1. Sc2Ni (Fd-3m), (110) surface, ending in Ni over 2 Sc: DFT-r2SCAN work function φ 3.27 eV
2. GaIn₃N₄ (No. 8), neutral gallium vacancy, Ga-rich: DFT-r2SCAN E_f (unrelaxed) 9.12 eV
3. Mg₀.₅Hf₀.₅Rh (No. 221), random solid solution: DFT-r2SCAN heat of formation -0.87 eV per atom
4. copper cadmium germanium selenide (No. 31), selenium vacancy, 4b position, fractional coordinates 0.23, 0.85, 0.86, optimal growth conditions for forming the defect: r2SCAN with HSE06 band edges (remark: further charges may be stable) formation energy with the Fermi level at midgap 1.61 eV
5. Mo₃W (No. 71), (101) face, top layer Mo, then Mo and W: DFT-r2SCAN work function φ 3.76 eV
6. Ruddlesden-Popper strontium orthostannate (No. 139), oxygen vacancy, site 4e, (x, y, z) = (0, 0, 0.16), μ limit with the lowest defect E_form: r2SCAN with HSE06 band edges (remark: further charges may be stable) formation energy with the Fermi level at midgap 0.40 eV
7. BaF₃ (No. 59), (010) face, top layer F, then BaF, from the bulk band edges: DFT-HSE06 ionisation energy 9.28 eV
8. zinc-blende gallium(III) arsenide (No. 216), germanium-for-gallium substitution: r2SCAN with HSE06 band edges (remark: further charges may be stable) charge-state transition level (0/+1) under the CBM 0.01 eV [experiment: GaAs (F-43m): defect level below the conduction band = 0.006 eV (for Ge, shallow donor)]